Formula & Space group & Case & Method & Result \\
\hline
Ni5Ti & Cmmm & - & HSE06 hybrid DFT & volume 11.1 A^3/atom \\
Ga4NAs3 & Pm & arsenic-site sulfur (SAs) (site 1 of 3), 1 of 12 replaced & r2SCAN meta-GGA & computed gap between the highest occupied and lowest unoccupied levels 0.000 eV \\
GaPtMg2Sr & I4mm & - & r2SCAN meta-GGA & near-Fermi-level density of states (DOS, window half-width ≈ 0.2 eV) 0.504 states/eV per atom \\
TiNbMoAl & P4mm & (110) surface, 6.9 Å film & HSE06 hybrid DFT & WF 4.63 eV \\
Sn2OFBr(1 1 0) surface & Cmme & 7.7 Å thick film & r2SCAN meta-GGA & ionization energy 5.32 eV \\
TaZr4N4 & I4/m & - & PET-MAD-S 1.6 (machine-learned potential) & incompressibility 213 GPa \\
Mn2Li4Br7Cl & Imm2 & long dopant–dopant distance & PET-OMat-S (machine-learned potential) & E_int of the pair (< 0 for attraction) 0.000 eV \\
BaSr4Au2O8 & I4/mmm & - & r2SCAN meta-GGA & electron effective mass 0.53 m_0 \\
L10 FeNi & - & - & PBEsol+DMFT & maximum dynamically screened moment of a d shell in the paramagnetic state 2.232 μB; maximum instantaneous local moment of a d shell 2.584 μB \\
AlRu4Nb3(1 1 0) surface & P4/mmm & 10.8 Å thick film & HISS & near-Fermi-level density of states (DOS, window half-width ≈ 0.2 eV) 0.365 states/eV per atom \\
TaZr3Se8 & - & selenium-site phosphorus (PSe) (site 4 of 4) in a sheet, doped with 4.17% phosphorus & mBEEF & near-Fermi-level density of states (DOS, window half-width ≈ 0.4 eV) 0.295 states/eV per atom \\
NiCo3Fe3 & I4mm & - & DFT (PBEsol) & net magnetization 1.80 Bohr magnetons per atom \\